| compound | system | method | remark | length of the shortest adsorbate-to-surface N-Hf bond [Å] | largest Si-N bond length change, adsorbed minus free molecule [Å] | largest C-N bond length change, adsorbed minus free molecule [Å] | largest Si-H bond length change, adsorbed minus free molecule [Å] |
|---|---|---|---|---|---|---|---|
| SiH3(NMe2) adsorbed on amorphous HfO2 with 6.7 F per nm² | coverage 0.84 per nm², intact | r²SCAN+rVV10 | one small patch, and a learned potential made the glass; the surface is metastable, as it has a lower form | 2.49 | 0.077 | 0.037 | -0.015 |